Calculated properties

Within r2SCAN, Ba2YSbO6 (R-3) (on the lattice of Ba2BiSbO6) (remark: doubtful) is found to have a calculated minimum vertical band gap of 4.142 eV.
Within HSE06, orthorhombic YInO₃ (ε_biax = +3% in the (001) plane) is found to have a calculated minimum vertical band gap of 4.040 eV, an energy relative to the unstrained structure of 18.77 meV atom⁻¹ and a mean biaxial stress (tension positive) of 7.484 GPa.
Cd2Mg4S3Se3 (P3m1) was studied in r2SCAN, where its calculated minimum vertical band gap equals 2.076 eV.
half-Heusler ZrPtPb was studied in MS1, where its calculated minimum vertical band gap equals 1.667 eV.
Within r2SCAN, ZnWN2 (P63/mmc) (-2.25% biaxial strain in the (10-10) plane) is found to have a calculated minimum vertical band gap of 1.904 eV.
trigonal BeZn₃S₃Te (#156) was studied in HSE06, where its calculated minimum vertical band gap equals 1.294 eV and its hole effective mass (harmonic mean over directions) equals 0.311 m₀.
Within r2SCAN, hexagonal Na₃Ca₃P₂Sb (#189) is found to have a calculated minimum vertical band gap of 1.141 eV.
Within CAM-B3LYP, hexagonal LaFBr₂ (#194) is found to have a calculated minimum vertical band gap of 8.074 eV.